Calculated properties

Calculations on Ir thermal ALD (CpIr(CH2CHCHCH2)/purge/HCOOH/purge) on Ir(211) (doses: 10 Pa for 2 s then 100 Pa for 10 s, with 5 s purges) with a mean-field microkinetic model on optB88-vdW//rev-vdW-DF2 (worse than guessing on published processes) (remark: this model missed its lab check; every site acts as a step edge in the model; the precursor already loosens a ligand as it lands; the model has no sink for the precursor's carbon, so any that stays limits growth; self-limited growth, with solid C favoured; not yet steady) yield a net areal density of Ir atoms added per cycle at 200 °C of 0.18 atoms/nm².